Compound & Space group & Functional & K$_0$ [GPa] \\
\hline
PtPd$_6$Au$_2$ & C2/m & EAM (force field) & 181 \\
CoAl$_3$ & P4$_2$/mnm & PBEsol & 118 \\